r²SCAN+SOC gives the Ru_Ti[0] defect (site 3 of 3) in Ti3Ta2NbRu6 in I4mm (24-atom simulation cell, with respect to the elemental phases) (remark: doubtful: it includes the strain energy of another functional's geometry) a ΔE_f of 1.7 eV.
DFT-LDA gives the (001) surface of IrPTe in P21/c (12.1 Å film) an E_vac − E_VBM of 5.0 eV.
WC predicts that Ca2MgMoO6 in Fm-3m has an atomic volume of 12 Å³/atom.
DFT (r2SCAN) predicts that a (1 0 0)-oriented surface of In5PAs2Sb2 in Imm2 (8.8 Å slab) has an E_vac − E_CBM of 3.9 eV.
r²SCAN+D4 gives the V_Ga[0] defect in BaZnGa in Pnma (calculated in a cell of 24 atoms) an electronic density of states near the Fermi level (within about 0.4 eV) of 0.546 states/eV per atom.
DFT (r2SCAN) gives a (1 0 0)-oriented surface of CaZn2Sn2 in I4/mmm (9.0 Å slab) a surface energy of 0.5 J/m².
HISS predicts that a (1 0 0)-oriented surface of Pb5Se2Te3 in Immm (8.9 Å slab) (remark: doubtful: the cells may differ in a second way, such as a distortion that only some of them made, so their differences needn't come from the stated change) has a computed E_g of 1.5 eV.
DFT (PBEsol) gives stannite-type Zn2CuGaSe4 an atomic volume of 22 Å³/atom.
BEEF-vdW gives a (11-20)-oriented surface of Hf4C2AsS in P-6m2 (6.7 Å slab) an electronic density of states near the Fermi level (within about 0.2 eV) of 0.387 states/eV per atom.
DFT (PBEsol) gives a (1 0 0)-oriented surface of Ta4CS5 in C2/m (14.6 Å slab) an electronic density of states near the Fermi level (within about 0.2 eV) of 0.257 states/eV per atom.
DFT (PBEsol) predicts that the Sn_Al defect in Ni4Cu3Al in Pmm2 (1 out of 4) has a substitutional energy of 1.6 eV.
hybrid DFT (HSE06) gives Bi substituting for Sb (site 2 of 3) in In5AlSb6 in P-4m2 (1 in 24) a cell length a of 4.615 Å, a c lattice constant of 19.26 Å, a mean dopant–neighbour distance over the 4 closest atoms of 2.826 Å and an atomic volume change ΔΩ/Ω_0 of 0.361 %.
HSE12s predicts that the Sr_Ca defect in Ca2Rh3Pt in R-3m (1 out of 8) has an electronic density of states near the Fermi level (within about 0.4 eV) of 0.491 states/eV per atom.
DFT-LDA predicts that a (11-20)-oriented surface of Al2B3P4As in R3m (6.9 Å slab) (remark: doubtful: it includes the strain energy of another functional's geometry) has a surface energy of 1.0 J/m².
DFT (r2SCAN) gives vanadium substituting for Zr (site 1 of 2) in ZrCo3B2 in R-3m (1 out of 6) a substitutional energy of 0.9 eV.
hybrid DFT (HSE06) predicts that In4Ga3As7 in P1 has a computed max. energy gap near E_F of 0.624 eV and a computed HOMO-LUMO energy gap ΔE_HL of 0.624 eV.